DFT-r2SCAN predicts that orthorhombic Y2Rh3Ga9 in Cmcm, no. 63 has a bulk modulus K of 128 GPa.
DFT-r2SCAN predicts that hexagonal Pu2ZnGa3 in P6/mmm, no. 191 has an a* − b* of 2.8.
the bands' velocities (r²SCAN, with PBEsol's spin-orbit correction) predicts that AuCu3-type LuPd3 has a Drude plasma energy at the r2SCAN level, with any correction for the spin-orbit interaction of 4.81 eV.
r²SCAN+rVV10 predicts that Ga4GeSb2Te in I-42m has a net spin moment of 0.0 Bohr magnetons per atom.
DFT-PBEsol predicts that Nb4CoGe in P4/mcc has a modulus of elasticity in shear of 104 GPa and a Young's modulus of 265 GPa.
r²SCAN+U predicts that monoclinic Cu2CoSiO5 in P21, no. 4 has a formation energy per atom of -1.5 eV per atom.
DFT-r2SCAN gives CaPtAl in Pnma a phonon-limited resistivity at 300 K along the most conductive direction (r2SCAN) of 14.34 μΩ-cm.
HSEsol gives tetragonal In2SnSe in I-42d, no. 122 a formation energy per atom of -0.3 eV per atom.